formula  case  functional  remark  result
ZnSe (F-43m) with As on 3.12% of the Se sites (6.9×10²⁰ cm⁻³)  periodic array of neutral dopants, at the undoped r2SCAN lattice, no spin-orbit coupling  TASK on r2SCAN geometries  the same calculation in HSE06 missed its lab check  optical band gap widening 0.074 eV
Zn-site-doped InGaZnO<sub>4</sub> (R3m, La/(La + Zn) = 6.25 at.%, N_La = 7.7×10²⁰ cm⁻³)  crystal with separate Ga and Zn layers, neutral dopants in a periodic supercell, undoped r2SCAN lattice parameters, without SOC  DFT (r2SCAN)  the same calculation in HSE06 missed its lab check  absorption-edge blueshift of the pristine host in the rigid-band approximation (RBA) at equivalent electron doping 1.005 eV; optical effective mass of the undoped host in the rigid-band approximation at the same electron concentration 0.391 mₑ; unscreened plasmon energy of the undoped host at matched electron density in the rigid-band approximation (RBA) 1.64 eV
rutile GeO2 (P42/mnm) with Cl on 3.12% of the O sites (2.2×10²¹ cm⁻³)  periodic array of neutral dopants, at the undoped r2SCAN lattice, no spin-orbit coupling  HSE06 on r2SCAN geometries  this method missed its lab check  absorption-edge blueshift of the pristine host in the rigid-band approximation (RBA) at equivalent electron doping 1.897 eV; optical effective mass of the undoped host in the rigid-band approximation at the same electron concentration 0.531 mₑ; unscreened plasmon energy of the undoped host at matched electron density in the rigid-band approximation (RBA) 2.41 eV
InSb (F-43m) with Si on 1.56% of the In sites (2.3×10²⁰ cm⁻³)  periodic array of neutral dopants, at the undoped r2SCAN+rVV10 lattice, no spin-orbit coupling  TASK on r2SCAN geometries  the same calculation in HSE06 missed its lab check  absorption-edge blueshift of the pristine host in the rigid-band approximation (RBA) at equivalent electron doping 0.963 eV; optical effective mass of the undoped host in the rigid-band approximation at the same electron concentration 0.175 mₑ; unscreened plasmon energy of the undoped host at matched electron density in the rigid-band approximation (RBA) 1.33 eV
ZnTe (F-43m) with Br on 6.25% of the Te sites (1.1×10²¹ cm⁻³)  periodic array of neutral dopants, at the undoped r2SCAN+rVV10 lattice, no spin-orbit coupling  TASK on r2SCAN geometries  the same calculation in HSE06 missed its lab check; the sampled k-points may miss some valleys  absorption-edge blueshift for the pristine host with as many added electrons and a uniform compensating background 0.643 eV; electron effective mass from the plasma frequency (undoped host in jellium, same n) 0.301 mₑ; unscreened ħω_p (undoped host, same electron count, jellium background) 2.26 eV
F-43m InSb host with tellurium incorporated at 6.25% of the antimony lattice positions (9.0×10²⁰ cm⁻³)  neutral dopants in a periodic supercell, lattice constants fixed at the undoped r2SCAN+rVV10 values, without SOC  TASK on r2SCAN geometries  the same calculation in HSE06 missed its lab check; the sampled k-points may miss some valleys  absorption-edge blueshift for the pristine host with as many added electrons and a uniform compensating background 1.194 eV; electron effective mass from the plasma frequency (undoped host in jellium, same n) 0.213 mₑ; unscreened ħω_p (undoped host, same electron count, jellium background) 2.41 eV
ZnTe (F-43m) with Na on 3.12% of the Zn sites (5.6×10²⁰ cm⁻³)  periodic array of neutral dopants, at the undoped r2SCAN+rVV10 lattice, no spin-orbit coupling  DFT (r2SCAN)  the same calculation in HSE06 missed its lab check  optical band gap widening 0.265 eV; hole Drude effective mass 0.572 mₑ; unscreened plasma frequency 1.16 eV
heavily copper-doped ZnTe (F-43m, 1.1×10²¹ dopant atoms/cm³ on 6.25% of the zinc sites)  neutral dopants in a periodic supercell, lattice constants fixed at the undoped r2SCAN+rVV10 values, without SOC  LAK on r2SCAN geometries  the same calculation in HSE06 missed its lab check  optical band gap widening 0.246 eV
InN (P63mc) with Si on 1.39% of the In sites (4.5×10²⁰ cm⁻³)  periodic array of neutral dopants, at the undoped r2SCAN lattice, no spin-orbit coupling  DFT (r2SCAN)  the same calculation in HSE06 missed its lab check  absorption-edge blueshift for the pristine host with as many added electrons and a uniform compensating background 1.351 eV; electron effective mass from the plasma frequency (undoped host in jellium, same n) 0.334 mₑ; unscreened ħω_p (undoped host, same electron count, jellium background) 1.36 eV
F-43m InAs host with lead incorporated at 1.56% of the indium lattice positions (2.8×10²⁰ cm⁻³)  neutral dopants in a periodic supercell, lattice constants fixed at the undoped r2SCAN+rVV10 values, without SOC  TASK on r2SCAN geometries  the same calculation in HSE06 missed its lab check; dopant states pin the Fermi level, so the carrier count is an estimate  absorption-edge blueshift of the pristine host in the rigid-band approximation (RBA) at equivalent electron doping 0.509 eV; optical effective mass of the undoped host in the rigid-band approximation at the same electron concentration 0.105 mₑ; unscreened plasmon energy of the undoped host at matched electron density in the rigid-band approximation (RBA) 0.605 eV
GaAlAs2 (P-4m2) with Si on 3.12% of the As sites (6.8×10²⁰ cm⁻³)  ordered alloy, periodic array of neutral dopants, at the undoped r2SCAN lattice, no spin-orbit coupling  DFT (r2SCAN)  the same calculation in HSE06 missed its lab check  rigid-band blue shift of the absorption edge of the undoped host at the same hole density 0.266 eV; optical effective mass of the undoped host at the same hole concentration in the rigid-band approximation 0.484 mₑ; unscreened ħω_p (undoped host, rigid bands, same hole concentration) 1.40 eV
Pmc21 MgZnO<sub>2</sub> doped with 1.3×10^21 cm^-3 Zr on Mg sites (6.25% substitution)  ordered-alloy model without spin-orbit coupling, periodic arrangement of neutral dopant atoms, undoped bulk r2SCAN cell dimensions  HSE06 on r2SCAN geometries  this method missed its lab check  absorption-edge blueshift of the pristine host in the rigid-band approximation (RBA) at equivalent electron doping 1.617 eV; optical effective mass of the undoped host in the rigid-band approximation at the same electron concentration 0.575 mₑ; unscreened plasmon energy of the undoped host at matched electron density in the rigid-band approximation (RBA) 2.52 eV
F-43m ZnSe host with bromine incorporated at 3.12% of the selenium lattice positions (6.9×10²⁰ cm⁻³)  periodic dopants in charge state q = 0, undoped lattice parameters from r2SCAN, w/o SOC  LAK on r2SCAN geometries  the same calculation in HSE06 missed its lab check  absorption-edge blueshift of the pristine host in the rigid-band approximation (RBA) at equivalent electron doping 1.198 eV; optical effective mass of the undoped host in the rigid-band approximation at the same electron concentration 0.399 mₑ; unscreened plasmon energy of the undoped host at matched electron density in the rigid-band approximation (RBA) 1.54 eV
F-43m CdTe host with aluminum incorporated at 3.12% of the cadmium lattice positions (4.5×10²⁰ cm⁻³)  neutral dopants in a periodic supercell, lattice constants fixed at the undoped r2SCAN+rVV10 values, without SOC  DFT (r2SCAN)  the same calculation in HSE06 missed its lab check; the sampled k-points may miss some valleys  absorption-edge blueshift for the pristine host with as many added electrons and a uniform compensating background 1.101 eV; electron effective mass from the plasma frequency (undoped host in jellium, same n) 0.360 mₑ; unscreened ħω_p (undoped host, same electron count, jellium background) 1.32 eV
In-site-doped InGaZnO<sub>4</sub> (R3m, Zr/(Zr + In) = 4 at.%, N_Zr = 4.9×10²⁰ cm⁻³)  crystal with separate Ga and Zn layers, neutral dopants in a periodic supercell, undoped r2SCAN lattice parameters, without SOC  LAK on r2SCAN geometries  the same calculation in HSE06 missed its lab check  absorption-edge blueshift of the pristine host in the rigid-band approximation (RBA) at equivalent electron doping 0.766 eV; optical effective mass of the undoped host in the rigid-band approximation at the same electron concentration 0.359 mₑ; unscreened plasmon energy of the undoped host at matched electron density in the rigid-band approximation (RBA) 1.37 eV
F-43m ZnSe host with chlorine incorporated at 1.56% of the selenium lattice positions (3.4×10²⁰ cm⁻³)  periodic dopants in charge state q = 0, undoped lattice parameters from r2SCAN, w/o SOC  LAK on r2SCAN geometries  the same calculation in HSE06 missed its lab check  absorption-edge blueshift of the pristine host in the rigid-band approximation (RBA) at equivalent electron doping 0.876 eV; optical effective mass of the undoped host in the rigid-band approximation at the same electron concentration 0.312 mₑ; unscreened plasmon energy of the undoped host at matched electron density in the rigid-band approximation (RBA) 1.23 eV
In<sub>2</sub>O<sub>3</sub> in the Ia-3 structure with 1.56% substitution of In by Sb (4.8×10²⁰ cm⁻³)  neutral dopant in a periodic supercell, site coordinated by 6 O, undoped r2SCAN lattice parameters, without SOC  DFT (r2SCAN)  the same calculation in HSE06 missed its lab check  absorption-edge blueshift of the pristine host in the rigid-band approximation (RBA) at equivalent electron doping 1.221 eV; optical effective mass of the undoped host in the rigid-band approximation at the same electron concentration 0.389 mₑ; unscreened plasmon energy of the undoped host at matched electron density in the rigid-band approximation (RBA) 1.84 eV
Fd-3m Ge with [Zn_Ge] = 1.4×10²¹ cm⁻³ (3.12% of lattice sites)  periodic neutral impurities, r2SCAN lattice of the undoped host, spin-orbit coupling neglected, conduction band minimum taken at the L point  DFT (r2SCAN)  the same calculation in HSE06 missed its lab check  increase in the absorption threshold energy on adding the same number of holes to the undoped host in jellium 1.296 eV; optical mass of the pristine host at the same hole density with compensating jellium 0.363 mₑ; unscreened ħω_p (undoped host, same hole concentration in jellium) 3.22 eV
F-43m CdTe host with aluminum incorporated at 1.56% of the cadmium lattice positions (2.3×10²⁰ cm⁻³)  neutral dopants in a periodic supercell, lattice constants fixed at the undoped r2SCAN+rVV10 values, without SOC  LAK on r2SCAN geometries  the same calculation in HSE06 missed its lab check  absorption-edge blueshift of the pristine host in the rigid-band approximation (RBA) at equivalent electron doping 0.819 eV; optical effective mass of the undoped host in the rigid-band approximation at the same electron concentration 0.276 mₑ; unscreened plasmon energy of the undoped host at matched electron density in the rigid-band approximation (RBA) 1.06 eV
F-43m ZnTe host with arsenic incorporated at 1.56% of the tellurium lattice positions (2.8×10²⁰ cm⁻³)  neutral dopants in a periodic supercell, lattice constants fixed at the undoped r2SCAN+rVV10 values, without SOC  LAK on r2SCAN geometries  the same calculation in HSE06 missed its lab check  optical band gap widening 0.146 eV; hole Drude effective mass 0.538 mₑ; unscreened plasma frequency 0.844 eV
F-43m CdTe host with copper incorporated at 3.12% of the cadmium lattice positions (4.5×10²⁰ cm⁻³)  neutral dopants in a periodic supercell, lattice constants fixed at the undoped r2SCAN+rVV10 values, without SOC  LAK on r2SCAN geometries  the same calculation in HSE06 missed its lab check  optical band gap widening 0.094 eV
F-43m ZnSe host with lithium incorporated at 3.12% of the zinc lattice positions (6.9×10²⁰ cm⁻³)  periodic dopants in charge state q = 0, undoped lattice parameters from r2SCAN, w/o SOC  TASK on r2SCAN geometries  the same calculation in HSE06 missed its lab check  optical band gap widening 0.323 eV; hole Drude effective mass 0.721 mₑ; unscreened plasma frequency 1.15 eV
GaAlAs2 (P-4m2) with Si on 12.5% of the Al sites (1.4×10²¹ cm⁻³)  ordered alloy, periodic array of neutral dopants, at the undoped r2SCAN lattice, no spin-orbit coupling  HSE06 on r2SCAN geometries  this method missed its lab check; the sampled k-points may miss some valleys  absorption-edge blueshift for the pristine host with as many added electrons and a uniform compensating background 0.457 eV; electron effective mass from the plasma frequency (undoped host in jellium, same n) 0.354 mₑ; unscreened ħω_p (undoped host, same electron count, jellium background) 2.31 eV
γ-InSe (R3m) with 3.12 % of the In atoms substituted by Zn, i.e. 5.3×10²⁰ Zn per cm³  layered bulk, q = 0 dopants in a periodic supercell, site adjacent to 3 Se and 1 In on the −z side of its layer, cell fixed at the host r2SCAN+rVV10 lattice, dopant site 3m, spin-orbit coupling not included  LAK on r2SCAN+rVV10 geometries  the same calculation in HSE06 missed its lab check; another form is close in energy, and other methods may prefer it  rigid-band blue shift of the absorption edge of the undoped host at the same hole density 0.598 eV; optical effective mass of the undoped host at the same hole concentration in the rigid-band approximation 0.560 mₑ; unscreened ħω_p (undoped host, rigid bands, same hole concentration) 1.14 eV
InGaZnO<sub>4</sub> in the R3m structure with 11.1% Ce occupancy of the In positions (dopant density 1.4×10²¹ cm⁻³)  crystal with separate Ga and Zn layers, neutral dopants in a periodic supercell, undoped r2SCAN lattice parameters, without SOC  LAK on r2SCAN geometries  the same calculation in HSE06 missed its lab check; dopant states pin the Fermi level, so the carrier count is an estimate  absorption-edge blueshift of the pristine host in the rigid-band approximation (RBA) at equivalent electron doping 0.706 eV; optical effective mass of the undoped host in the rigid-band approximation at the same electron concentration 0.348 mₑ; unscreened plasmon energy of the undoped host at matched electron density in the rigid-band approximation (RBA) 1.29 eV
germanium (space group Fd-3m) substitutionally doped with cadmium to 3.4×10²⁰ atoms/cm³ (0.781 atomic percent)  periodic neutral impurities, r2SCAN lattice of the undoped host, spin-orbit coupling neglected, conduction band minimum taken at the L point  TASK on r2SCAN geometries  the same calculation in HSE06 missed its lab check  increase in the absorption threshold energy on adding the same number of holes to the undoped host in jellium 0.668 eV; optical mass of the pristine host at the same hole density with compensating jellium 0.268 mₑ; unscreened ħω_p (undoped host, same hole concentration in jellium) 1.87 eV
F-43m CdTe host with copper incorporated at 6.25% of the cadmium lattice positions (9.0×10²⁰ cm⁻³)  neutral dopants in a periodic supercell, lattice constants fixed at the undoped r2SCAN+rVV10 values, without SOC  DFT (r2SCAN)  the same calculation in HSE06 missed its lab check  rigid-band blue shift of the absorption edge of the undoped host at the same hole density 0.386 eV; optical effective mass of the undoped host at the same hole concentration in the rigid-band approximation 0.637 mₑ; unscreened ħω_p (undoped host, rigid bands, same hole concentration) 1.40 eV
AlN (P63mc) at a doping level of 3.0×10²¹ cm⁻³ (6.25% substitution of N by O)  periodic dopants in charge state q = 0, undoped lattice parameters from r2SCAN, w/o SOC  LAK on r2SCAN geometries  the same calculation in HSE06 missed its lab check; the sampled k-points may miss some valleys  absorption-edge blueshift for the pristine host with as many added electrons and a uniform compensating background 1.005 eV; electron effective mass from the plasma frequency (undoped host in jellium, same n) 0.550 mₑ; unscreened ħω_p (undoped host, same electron count, jellium background) 2.74 eV